Simulation summary

We ran PBEsol on the (110) facet of Ra2LuMoO6 (#225) (8.9 Å thick) and found that its calculated band gap is 0.0 eV.
When a (110)-cut slab of Sn3AsTe2 (~12 Å thick, indexed on the ordered crystal's axes) is calculated with HSE06, the calculated band gap is 0.0 eV.
When the (100) facet of BaMnCoP2 (#119) (5.7 Å thick) is calculated with r²SCAN+rVV10 (remark: doubtful), the calculated band gap is 0.0 eV.
When the (100) facet of Pt2Sn (#139) (5.9 Å thick) is calculated with HSEsol, the calculated band gap is 0.0 eV.
When a 2D sheet of LaAt3 (#63) (1 layer thick) is calculated with HSE06+D3(BJ), the calculated band gap is 2.6 eV.
We ran WC on the (100) surface of CaPd4Bi2 (P42/mnm) (4.0 Å film) and found that its calculated band gap is 0.0 eV.
When the (001) facet of Gd2CoAl4Ge2 (#139) (9.7 Å thick) is calculated with HSE06, the calculated band gap is 0.0 eV.
When the (100) facet of YSc2N3 (#129) (9.8 Å thick) is calculated with HSE06, the calculated band gap is 1.4 eV.
When HfPdSi2 (#26) is calculated with HSE06, the calculated band gap is 0.0 eV.
When a sheet of Hf3SnSe6Te2 (Cm) (1 layer) is calculated with HSE06+D3(BJ), the calculated band gap is 0.0 eV.
We ran HSE06 on the (010) facet of NbW2Mo (#71) (4.5 Å thick) and found that its calculated band gap is 0.0 eV.
When the (110) facet of Hf3Ru2Ni (#123) (4.5 Å thick) is calculated with HSE06, the calculated band gap is 0.0 eV.
When SnTa2Te6 (#2) is calculated with vdW-DF-C09, the calculated band gap is 0.0 eV.
When WCr3 (#225) is calculated with HSE06, the calculated band gap is 0.0 eV.
We ran HSE06 on a (10-10)-cut slab of CaZnPb (about 12 Å thick, with mercury in place of the outermost zinc) and found that its calculated band gap is 0.0 eV.
We ran HSE06 on SrCaTi2O6 (I-42m) and found that its calculated band gap is 3.7 eV.
We ran HSE06 on BaMnP2O7 (#2) and found that its calculated band gap is 5.2 eV.
When the (100) facet of RbNa2SbO4 (#121) (8.9 Å thick) is calculated with r²SCAN+D3(BJ)-ATM, the calculated band gap is 3.1 eV.
When LiPbTeF (P4/nmm) is calculated with HSE06, the calculated band gap is 1.8 eV.
When a (100)-cut slab of HfWO4 (t_film ≈ 10 Å, surface ∥ parent {110}_tet) is calculated with PBEsol, the calculated band gap is 0.0 eV.
When the (100) surface of GaAl4Sb5 (I-4m2) (4.4 Å film) is calculated with HSE06, the calculated band gap is 2.0 eV. In the lab, Al0.8Ga0.2Sb (alloy, F-43m) shows a band gap of 1.49 eV (300 K, cast ingot, p-type 8.6e17 to 2.8e18 cm-3, optical).
When Sc6Pb2S (P-3m1) is calculated with LDA, the calculated band gap is 0.0 eV.
When ordered ScIn0.5Ga0.5O3 (#148) is calculated with HSE06, the calculated band gap is 5.1 eV.
When WSnTe4 (#1) is calculated with r²SCAN+rVV10, the calculated band gap is 0.0 eV.